{"compound": "O absorbed interstitially just under the (111) surface of Pd", "system": "weakest-bound O at 15.1 atoms/nm² (9/cell), most stable subsurface site at depth ≤ 2.15 Å, others still adsorbed", "method": "RPBE on rescaled rev-vdW-DF2 geometries", "remark": "the same calculation in rev-vdW-DF2 missed its lab check on pure metals; a host atom moved far off its site; metastable, as a structure with a displaced host atom lies over 1 eV lower; reference state: metastable, as a structure with a displaced host atom lies over 1 eV lower", "energy referenced to oxygen adsorbed on the surface [eV]": -0.89}